DFT results

A Ga atom (bonded to 4 O at 1.82 to 1.87 Å) (the higher in coupling of 2 such) in low-density a-InGaZnO4 (ρ = 5.53 g/cm³) (quenched sample no. 2, free of defects) was studied in DFT (r2SCAN) (remark: such values missed their lab check; a learned potential made the glass), where its C_Q(⁷¹Ga) equals -12.0 MHz and its electric-field-gradient (EFG) asymmetry η equals 0.66. Within HSE06 on r2SCAN geometries, a Ga atom (neighbours O at 1.80, 1.83 and 1.88 Å; H at 1.63 Å; nearest metal Ga at 3.05 Å; 1.63 Å from the defect) at an O vacancy holding two H (charge 0; as two H on metals; the missing O was bonded to 2 Ga and 1 Zn; nearest metals Ga at 1.9 Å, Ga at 2.0 Å, Zn at 2.2 Å, Ga at 3.1 Å and Ga at 3.2 Å) in amorphous multicomponent oxide with In, Ga and Zn cations in a mole ratio of 1:3:2 (remark: such values missed their lab check; a learned potential made the glass) is found to have a C_Q(⁷¹Ga) of 25.2 MHz and an electric-field-gradient (EFG) asymmetry η of 0.37. Within LAK on r2SCAN geometries, a Ga atom (bonded to 4 O; 2.67 Å from the defect) at interstitial H (charge +1; as a hydroxyl; nearest metals Zn at 2.5 Å, In at 2.6 Å, Ga at 2.7 Å, In at 2.8 Å and Zn at 2.9 Å) in amorphous multicomponent oxide with In, Ga and Zn cations in a mole ratio of 1:1:4 (remark: such values missed their lab check; a learned potential made the glass) is found to have a C_Q(⁷¹Ga) of -19.4 MHz. A Ga atom (bonded to 4 O at 1.84 to 1.97 Å) in Ga-Zn-O in the amorphous phase (Ga:Zn at. ratio 5:1) (quenched sample no. 2, free of defects) was studied in DFT (r2SCAN) (remark: such values missed their lab check; a learned potential made the glass; the sign means little, as η is near 1), where its C_Q(⁷¹Ga) equals -20.9 MHz and its electric-field-gradient (EFG) asymmetry η equals 0.90. A Ga atom (bonded to 4 O; to 5 O without the defect; 3.90 Å from the defect) at interstitial H (charge +1; as a hydroxyl; nearest metals In at 2.4 Å, Ga at 2.5 Å, In at 2.6 Å, Ga at 3.0 Å and Ga at 3.4 Å) in amorphous In-Ga oxide (In:Ga = 1:5) was studied in HSE06 on r2SCAN geometries (remark: such values missed their lab check; a learned potential made the glass), where its C_Q(⁷¹Ga) equals 16.5 MHz. A Ga atom (neighbours O at 1.86, 1.90 and 1.98 Å; H at 1.55 Å; nearest metal Zn at 2.86 Å; 1.55 Å from the defect) at an O vacancy holding one H (charge -1; as H on metal; the missing O was bonded to 3 Ga; nearest metals In at 1.6 Å, Zn at 1.7 Å, In at 2.6 Å, Ga at 2.7 Å and Zn at 3.9 Å) in amorphous multicomponent oxide with In, Ga and Zn cations in a mole ratio of 1:2:1 was studied in DFT (r2SCAN) (remark: such values missed their lab check; a learned potential made the glass; metals trap two of the electrons, and in HSE06 such forms are almost never as stable as charge +1), where its C_Q(⁷¹Ga) equals -34.2 MHz and its electric-field-gradient (EFG) asymmetry η equals 0.31. A Ga atom (bonded to 4 O; 2.60 Å from the defect) at interstitial H (charge -1; as H on metal; nearest metals Ga at 1.6 Å, Ga at 2.2 Å, Ga at 2.5 Å, Ga at 2.6 Å and Ga at 3.2 Å) in amorphous Ga2O3 (a-Ga2O3) was studied in DFT (r2SCAN) (remark: such values missed their lab check; a learned potential made the glass; usually not the lowest form at this charge; includes a lasting rearrangement of the glass), where its C_Q(⁷¹Ga) equals -15.1 MHz and its electric-field-gradient (EFG) asymmetry η equals 0.69.